Crystal, Space group, Method, Remark, Formation energy [eV per atom]
TaMo2N3, R32, HSE06, -, -0.6
PbBeZn2Se4, P3m1, MACE-MPA-0 (machine-learned potential), -, -0.6
In4HgP4Te, R3m, r2SCAN, -, -0.3
Cs5LiSbAs, R3m, PBEsol, -, -0.4
Sn2InNi4Sb, I4/mmm, rev-vdW-DF2, doubtful: it includes the strain energy of another functional's geometry, 0.1
GaCo4Fe3, P4/mmm, WC, doubtful: it includes the strain energy of another functional's geometry, -0.1
Ba3GeO5, P-43m, r2SCAN, -, -2.7
MnTaSe5, P21/m, r2SCAN+rVV10, not the ground state, -0.7
Zn2Sn3SeTe4, R3m, HSE06, doubtful: it includes the strain energy of another functional's geometry, -0.3
Ta2Y3N5O2, I4/mmm, HSE06, doubtful: it includes the strain energy of another functional's geometry, -1.9
ordered Rb1.5Na0.5AuBi, Pm, PET-MAD-S 1.6 (machine-learned potential), -, -0.5
TiHf4BN4, I4/m, RPA@r2SCAN, -, -1.6
ordered IrRh2Al1.5Ga1.5, Pmmm, PET-OMat-S (machine-learned potential), -, -0.8
InMgN, P4/nmm, PET-MAD-S 1.6 (machine-learned potential), doubtful: it includes the strain energy of another functional's geometry, -0.4
Cu2HgSiTe4, Pmn21, LDA, doubtful: it includes the strain energy of another functional's geometry, -0.1
Ni7PtCoFe3, Pmmm, BLYP, doubtful: it includes the strain energy of another functional's geometry, -0.1